Simulation summary

Calculations on the bimolecular surface reaction of Al(CH3)2 and MoOCl4 adsorbates to Al(CH3)2Cl and MoOCl3 adsorbates on the (110) face of molybdenum with r²SCAN+rVV10//rev-vdW-DF2 (remark: the same calculation in rev-vdW-DF2 missed its lab check; the path may rise further; only an estimate, as no saddle converged; further bonds break past the saddle) yield an activation barrier from reactants adsorbed at infinite separation of 0.50 eV.